Simulation summary

At the BEEF-vdW + harmonic transition-state theory on rescaled rev-vdW-DF2 geometries and vibrations level, near-surface diffusion of H away from the bulk in Si/Ti-terminated TiSi(210) (axes b < c < a, 1.0 H atoms/nm², from its most stable site up to 2.15 Å deep to that on the surface, no tunneling) (remark: not checked against measurements) shows a log10 of the rate constant in s⁻¹ (200 °C) of 8.8, a log10 of the rate constant in s⁻¹ (300 °C) of 9.6 and a log10 of the rate constant in s⁻¹ (400 °C) of 10.1.
At the transition-state theory on r2SCAN+rVV10 level, the reaction Si-C + HCl → Si-Cl + H-C of one molecule with one Si-C bond in Si46N32C26H28 model of a-SiCN:H at 21 at% H (at one 1.94 Å Si–C bond selected for a low transition-state energy, attacked Si coordinated by 2 N and 2 C, leaving C by 4 Si at 85°, 91° and 134° to that bond) (remark: not checked against measurements; the glass is a bond-switching model; this glass's gap and easiest reactions may be those of defects; may be several orders of magnitude too high; the highest of 2 saddles; a higher saddle may lie on the way; no tunnelling or back reaction) shows a log10 of the rate constant in s⁻¹ (once the molecule is beside the bond, 25 °C) of -9.5 and a log10 of the rate per bond in s⁻¹ (in equilibrium with the gas at 1 bar, 25 °C) of -9.5.
According to BEEF-vdW + harmonic transition-state theory on rescaled rev-vdW-DF2 geometries and vibrations, inward transport of atomic oxygen at the ScSi (010) facet terminated by scandium (axes c < a < b, the most weakly bound atom of an adsorbed layer of 5.2 O atoms/nm² (3 per cell), with the others left on the surface, from its most stable site up to 2.15 Å deep to that 2.15 to 4.3 Å deep) (remark: not checked against measurements; rough, as the saddle is mainly a motion of other atoms; the saddle leads to a state with a displaced host atom) has a log10 of the rate constant in s⁻¹ (200 °C) of 4.5, a log10 of the rate constant in s⁻¹ (300 °C) of 6.0 and a log10 of the rate constant in s⁻¹ (400 °C) of 7.1.
At the r2SCAN+rVV10 + harmonic transition-state theory on rescaled rev-vdW-DF2 geometries and vibrations level, outward diffusion of S at the Al/Rh-terminated RhAl(110) surface (1.3 S atoms/nm², from its most stable site 2.15 to 4.3 Å deep to that on the surface) (remark: not checked against measurements; metastable, as a structure with a displaced host atom lies lower; the saddle leads to a state with a displaced host atom) shows a log10 of the rate constant in s⁻¹ (200 °C) of 11.9, a log10 of the rate constant in s⁻¹ (300 °C) of 12.1 and a log10 of the rate constant in s⁻¹ (400 °C) of 12.3.
According to transition-state theory on r2SCAN+rVV10, the reaction Zr-O + H2 → Zr-H + H-O of one molecule with one Zr-O bond in vitreous Zr2Al2O7 (for a single typical 2.21 Å bond, target Zr 7-fold coordinated by O, leaving O attached to 2 Al and 1 Zr at 97° and 139° to the bond) (remark: not checked against measurements; a learned potential made the glass; the search is unsure in glasses with a metal; includes the molecule's move from another atom, where it may react more easily; rough, as the saddle's unstable mode wasn't resolved; the attacked bond doesn't fully break; a higher saddle may lie on the way; no tunnelling or back reaction) has a log10 of the rate constant in s⁻¹ (once the molecule is beside the bond, 400 °C) of 2.4 and a log10 of the rate constant in s⁻¹ (once the molecule is beside the bond, 900 °C) of 6.5.
According to RPBE + harmonic transition-state theory on rescaled rev-vdW-DF2 geometries and vibrations, outward diffusion of N at the Nb(110) surface (1.6 N atoms/nm², from its most stable site up to 2.15 Å deep to that on the surface) (remark: the same calculation in rev-vdW-DF2 missed its lab check) has a log10 of the rate constant in s⁻¹ (200 °C) of 5.5, a log10 of the rate constant in s⁻¹ (300 °C) of 6.8 and a log10 of the rate constant in s⁻¹ (400 °C) of 7.8.
According to rev-vdW-DF2 + harmonic transition-state theory, surfaceward diffusion of N at RhSi(011) with the MnP structure (Si termination) (b < a < c, N adlayer at 5.1 nm⁻² (4/cell), most weakly held adatom, most stable subsurface site (≤ 2.15 Å) to most stable surface site, coadsorbed atoms left on the surface) (remark: not checked against measurements; the saddle leads to a state with another adatom moved) has a log10 of the rate constant in s⁻¹ (200 °C) of 1.3, a log10 of the rate constant in s⁻¹ (300 °C) of 3.4 and a log10 of the rate constant in s⁻¹ (400 °C) of 4.8.
According to BEEF-vdW + harmonic transition-state theory on rescaled rev-vdW-DF2 geometries and vibrations, outward diffusive transport of boron at the stepped (10-15)-oriented Ru surface (1.0 boron atoms per square nanometer, reaching the best surface site from the best buried site no deeper than 2.15 Å) (remark: not checked against measurements; the highest saddle may be that of a move along the surface; the saddle leads to a state with a displaced host atom) has a log10 of the rate constant in s⁻¹ (200 °C) of 4.3, a log10 of the rate constant in s⁻¹ (300 °C) of 5.9 and a log10 of the rate constant in s⁻¹ (400 °C) of 7.0.
According to r2SCAN+rVV10 + harmonic transition-state theory on rescaled rev-vdW-DF2 geometries and vibrations, diffusion of subsurface S toward the Si-terminated IrSi(011) surface (b<a<c, 1.3 S/nm², from the preferred site 2.15–4.3 Å below the surface up to the preferred site no deeper than 2.15 Å) (remark: not checked against measurements; a whole plane shifted sideways, so it may depend on the slab's size) has a log10 of the rate constant in s⁻¹ (200 °C) of -3.4, a log10 of the rate constant in s⁻¹ (300 °C) of -0.5 and a log10 of the rate constant in s⁻¹ (400 °C) of 1.6.
At the rev-vdW-DF2 + harmonic transition-state theory level, inward hopping of S at the Ti (0001) facet (1.9 sulfur atoms nm⁻², surface to subsurface (depth ≤ 2.15 Å), most stable site in each region) (remark: not checked against measurements; magnetic, but relaxed without spin; a whole plane shifted sideways, so it may depend on the slab's size; rough, as the saddle is mainly a motion of other atoms) shows a log10 of the rate constant in s⁻¹ (200 °C) of -4.2, a log10 of the rate constant in s⁻¹ (300 °C) of -1.3 and a log10 of the rate constant in s⁻¹ (400 °C) of 0.7.
According to RPBE + harmonic transition-state theory on rescaled rev-vdW-DF2 geometries and vibrations, outward diffusion of N at the Al-terminated Al3Ta(110) surface (the most weakly bound atom of an adsorbed layer of 4.3 N atoms/nm² (3 per cell), with the others left on the surface, from its most stable site 2.15 to 5 Å deep to that up to 2.15 Å deep) (remark: not checked against measurements) has a log10 of the rate constant in s⁻¹ (200 °C) of 6.9, a log10 of the rate constant in s⁻¹ (300 °C) of 7.9 and a log10 of the rate constant in s⁻¹ (400 °C) of 8.7.
At the rev-vdW-DF2 + harmonic transition-state theory level, inward transport of atomic oxygen at the ZrSi2 (021) facet terminated by silicon (axes c < a < b, the most weakly bound atom of an adsorbed layer of 4.9 O atoms/nm² (3 per cell), with the others left on the surface, from its most stable site up to 2.58 Å deep to that 2.58 to 5.16 Å deep) (remark: not checked against measurements) shows a log10 of the rate constant in s⁻¹ (200 °C) of -0.3, a log10 of the rate constant in s⁻¹ (300 °C) of 2.1 and a log10 of the rate constant in s⁻¹ (400 °C) of 3.7.
According to transition-state theory on r2SCAN+rVV10, the reaction Si-N + HBr → Si-Br + H-N of one molecule with one Si-N bond in Si-rich hydrogenated amorphous silicon nitride (a-SiN:H, 13 at.% H, Si52N56H16 supercell) (single representative site, d(Si–N) = 1.75 Å, attacked Si coordination: 1 H + 3 N, leaving N coordination: 3 Si, ∠Si–N–Si = 108° and 133° to the breaking bond) (remark: not checked against measurements; the glass is a bond-switching model; may be several orders of magnitude too high; the highest of 2 saddles; no tunnelling or back reaction) has a log10 of the rate constant in s⁻¹ (once the molecule is beside the bond, 25 °C) of 5.6 and a log10 of the rate per bond in s⁻¹ (in equilibrium with the gas at 1 bar, 25 °C) of -33.4.
At the r2SCAN+rVV10 + harmonic transition-state theory on rescaled rev-vdW-DF2 geometries and vibrations level, outward diffusion of H at the Al-terminated NiAl(100) surface (the most weakly bound atom of an adsorbed layer of 10.6 H atoms/nm² (7 per cell), with the others left on the surface, from its most stable site 2.15 to 4.3 Å deep to that up to 2.15 Å deep, no tunneling) (remark: not checked against measurements) shows a log10 of the rate constant in s⁻¹ (200 °C) of 6.7, a log10 of the rate constant in s⁻¹ (300 °C) of 7.8 and a log10 of the rate constant in s⁻¹ (400 °C) of 8.6.
At the RPBE + harmonic transition-state theory on rescaled rev-vdW-DF2 geometries and vibrations level, inward diffusion of O at the Cu(100) surface (the most weakly bound atom of an adsorbed layer of 5.1 O atoms/nm² (3 per cell), with the others left on the surface, from its most stable site on the surface to that up to 2.15 Å deep) (remark: not checked against measurements) shows a log10 of the rate constant in s⁻¹ (200 °C) of -4.5, a log10 of the rate constant in s⁻¹ (300 °C) of -1.4 and a log10 of the rate constant in s⁻¹ (400 °C) of 0.7.
At the transition-state theory on r2SCAN+rVV10 level, the reaction La-O + NH3 → La-NH2 + H-O of one molecule with one La-O bond in vitreous La2Si2O7 (attack at La in 7-fold O coordination, breaking a typical 2.68 Å bond to O, which has 1 Si and 3 La nearest neighbors and bond angles of 88°, 102° and 105° with that bond) (remark: not checked against measurements; a learned potential made the glass; other bonds change too; the search is unsure in glasses with a metal; rough, as the saddle's unstable mode wasn't resolved; a higher saddle may lie on the way; no tunnelling or back reaction) shows a log10 of the rate constant in s⁻¹ (once the molecule is beside the bond, 400 °C) of 7.3 and a log10 of the rate constant in s⁻¹ (once the molecule is beside the bond, 900 °C) of 9.7.
At the r2SCAN+rVV10 + harmonic transition-state theory on rescaled rev-vdW-DF2 geometries and vibrations level, near-surface diffusion of F away from the bulk in Ni/Si-terminated NiSi(111) (b < a < c, F adlayer at 5.2 nm⁻² (4/cell), most weakly held adatom, most stable subsurface site (≤ 2.15 Å) to most stable surface site, coadsorbed atoms left on the surface) (remark: not checked against measurements; metastable, as a structure with another adatom moved lies lower; a whole plane shifted sideways, so it may depend on the slab's size; the saddle leads to a state with another adatom moved) shows a log10 of the rate constant in s⁻¹ (200 °C) of 9.1, a log10 of the rate constant in s⁻¹ (300 °C) of 9.7 and a log10 of the rate constant in s⁻¹ (400 °C) of 10.2.
At the rev-vdW-DF2 + harmonic transition-state theory level, C migration toward the surface in the Al-terminated γ-TiAl(110) slab (indices of the four-atom cell, 1.5 C atoms/nm², from its most stable site 2.15 to 5 Å deep to that up to 2.15 Å deep) (remark: not checked against measurements; a whole plane shifted sideways, so it may depend on the slab's size) shows a log10 of the rate constant in s⁻¹ (200 °C) of -11.1, a log10 of the rate constant in s⁻¹ (300 °C) of -6.9 and a log10 of the rate constant in s⁻¹ (400 °C) of -3.9.
At the RPBE + harmonic transition-state theory on rescaled rev-vdW-DF2 geometries and vibrations level, N diffusion into the Al/Ru-terminated RuAl(110) surface (N areal density 1.3 nm⁻², from the energetically preferred site in the top 2.15 Å to that 2.15–4.3 Å below the surface) (remark: not checked against measurements) shows a log10 of the rate constant in s⁻¹ (200 °C) of -0.5, a log10 of the rate constant in s⁻¹ (300 °C) of 1.9 and a log10 of the rate constant in s⁻¹ (400 °C) of 3.6.
According to transition-state theory on r2SCAN+rVV10, the reaction Ge-O + NH3 → Ge-NH2 + H-O of one molecule with one Ge-O bond in vitreous GeO2 (for cleavage of one 1.77 Å bond selected for a low transition-state energy, where the attacked Ge has 4 O neighbors and the departing O has 2 Ge neighbors, with an Ge–O–Ge angle of 114°) (remark: not checked against measurements; a learned potential made the glass; may be several orders of magnitude too high; no tunnelling or back reaction) has a log10 of the rate constant in s⁻¹ (once the molecule is beside the bond, 25 °C) of 3.6 and a log10 of the rate per bond in s⁻¹ (in equilibrium with the gas at 1 bar, 25 °C) of 3.6.
According to rev-vdW-DF2 + harmonic transition-state theory, Si migration toward the interior of molybdenum at its stepped (321) surface (θ = 1.8 Si atoms nm⁻², penetration from the preferred surface site to the preferred site 2.15–4.3 Å deep) (remark: not checked against measurements; a whole plane shifted sideways, so it may depend on the slab's size; a lower route may have been missed; the saddle leads to a state with a displaced host atom) has a log10 of the rate constant in s⁻¹ (200 °C) of -60.8, a log10 of the rate constant in s⁻¹ (300 °C) of -48.1 and a log10 of the rate constant in s⁻¹ (400 °C) of -39.1.
At the r2SCAN+rVV10 + harmonic transition-state theory on rescaled rev-vdW-DF2 geometries and vibrations level, inward diffusion of B at the Si-terminated PtSi(011) surface (axes b < a < c, 1.3 B atoms/nm², from its most stable site up to 2.37 Å deep to that 2.37 to 4.73 Å deep) (remark: not checked against measurements; a host atom moved far off its site) shows a log10 of the rate constant in s⁻¹ (200 °C) of -2.0, a log10 of the rate constant in s⁻¹ (300 °C) of 0.6 and a log10 of the rate constant in s⁻¹ (400 °C) of 2.5.
At the RPBE + harmonic transition-state theory on rescaled rev-vdW-DF2 geometries and vibrations level, outward H migration at the Si-terminated MoSi2(10-11) surface (hexagonal phase) (Γ_H = 9.8 nm⁻² (7 atoms per cell), only the most weakly bound adatom moves, most stable site 2.15–4.3 Å deep → most stable site 0–2.15 Å deep, over-the-barrier only (no tunneling)) (remark: not checked against measurements) shows a log10 of the rate constant in s⁻¹ (200 °C) of 9.0, a log10 of the rate constant in s⁻¹ (300 °C) of 9.7 and a log10 of the rate constant in s⁻¹ (400 °C) of 10.3.
At the r2SCAN+rVV10 + harmonic transition-state theory on rescaled rev-vdW-DF2 geometries and vibrations level, diffusion of subsurface F toward the Si-terminated NiSi2(111) surface (5.9 F/nm² adlayer (3 per cell), initial state: weakest-bound atom at its most stable site up to 2.58 Å deep, final state: at its most stable surface site, others adsorbed throughout) (remark: not checked against measurements; a whole plane shifted sideways, so it may depend on the slab's size; the saddle leads to a state with another adatom moved) shows a log10 of the rate constant in s⁻¹ (200 °C) of 0.7, a log10 of the rate constant in s⁻¹ (300 °C) of 2.8 and a log10 of the rate constant in s⁻¹ (400 °C) of 4.3.